First-principles data

crystal; symmetry; case; method; density of states within about 0.2 eV of the Fermi level [states/eV per atom]; spin polarisation near the Fermi level [%]; largest spin moment on one atom [μB]
Co₂Sn; P6₃/mmc; at 6 GPa; DFT-LDA; 1.735; -54.08; 0.834